First-principles data

BaAg4Sn6 [P-6m2], 119Sn Mössbauer spectrum
functional: DFT (r2SCAN)
average isomer shift relative to CaSnO3 or SnO2: 2.60 mm/s